Calculated properties

| Crystal | Symmetry | Case | Method | Result |
|---|---|---|---|---|
| monoclinic InSb₃STe₅ | #6 | cell parameters taken from BiSb₃STe₅ | r2SCAN+D3(BJ)-ATM+SOC | calculated direct band gap 0.511 eV |
| orthorhombic Rb₃CsTeHI | #44 | shear strain of +3% between the [100] and [010] directions | DFT-HSE06 | calculated direct band gap 2.846 eV |
| monoclinic Bi₂O₂S (bismuth oxysulphide) | #15 | - | PBE0 | calculated direct band gap 2.971 eV |
| trigonal SnSrSeO₆ | #149 | - | PBE0-1/3 | calculated direct band gap 6.225 eV; G_VRH 54.05 GPa; VRH-averaged elastic modulus E 139.6 GPa; elastic constant C11 260.0 GPa; elastic constant C12 123.0 GPa; elastic constant C13 53.51 GPa |
| Mg2CuGaSe4 | I-42m | +2.4% uniaxial strain along [110], other dimensions held | HLE17 | calculated direct band gap 1.725 eV |
| trigonal Ca₂SrF₆ | #162 | biaxial ε_∥ = +0.8%, (0001) plane | DFT-HSE06 | calculated direct band gap 8.739 eV; strain energy 0.493 meV atom⁻¹; mean in-plane stress σ_∥ (positive = tensile) 0.578 GPa |
| rhombohedral GaInSc₆N₈ | #160 | - | DFT-HSE06 | calculated direct band gap 2.272 eV |
| LaInS2 | R-3m | - | DFT-PBEsol | calculated direct band gap 1.781 eV |